At the LC-ωPBE-D3(BJ)/SMD//B3LYP-D4 level, the aqueous cleavage of the Ti-N bond of TiF3-NH2 (a cluster model of the oxidised surface of a nitride of Ti) by H3PO4 (3 further explicit waters, etchant at 1 mol/L, a path on which the metal first binds the new group) (remark: this method missed its lab check; the metal has fewer neighbors than in many solids, so may react far more easily than its film; the metal may hold too few waters; ωB97M-V's barriers on metals are below measured ones) shows a Gibbs free energy of activation ΔG‡ at 25 °C for the greatest climb from the reactants or any previously reached minimum of 50.6 kJ mol⁻¹ and a log10 of the Eyring rate constant per bond (s⁻¹) at 25 °C and 1 M etchant of 3.9. According to ωB97M-V/SMD//B3LYP-D4, neutral hydrolysis in water of the Ti–O bond in the Ti silicate cluster model Ti(OSiH3)2(OH)–OSiH3 (microsolvated by 3 additional waters, hydrolysis in pure water) (remark: this method missed its lab check; the metal has fewer neighbors than in many solids, so may react far more easily than its film; the metal may hold too few waters; ωB97M-V's barriers on metals are below measured ones; forms with a further bridge, which can be much lower, were left out) has a Gibbs free energy of activation ΔG‡ at 25 °C for the greatest climb from the reactants or any previously reached minimum of 50.2 kJ mol⁻¹ and a base-10 logarithm of the per-bond Eyring rate (s⁻¹) in neat water at 25 °C of 4.0.